Computed values

Crystal; System; Functional; Remark; Result
amorphous multicomponent oxide with In, Ga and Zn cations in a mole ratio of 4:1:1; "In atom (with a share of the trapped electrons; neighbours O at 2.13, 2.23, 2.25 and 2.53 Å; nearest metal In at 2.96 Å; 1.79 Å from the defect) at an O vacancy (charge 0; the missing O was bonded to 4 In; nearest metals In at 1.8 Å, In at 2.1 Å, In at 2.2 Å, In at 2.8 Å and In at 3.5 Å)"; DFT (r2SCAN); "a learned potential made the glass; includes a lasting rearrangement of the glass"; s-electron gain inside the atomic sphere vs. the same atom with no defect 0.15
CH₂CH₂OH on Rh(111) in the presence of preadsorbed acac (1.9 ligands/nm²); 1.57 nm² cell, acac: acetylacetonate; r²SCAN+rVV10//rev-vdW-DF2; "the same calculation in rev-vdW-DF2 missed its lab check on clean surfaces; the slab's lower magnetic state isn't used"; ΔEf (vs. CH₄(g), H₂O(g), H₂(g)) 1.17 eV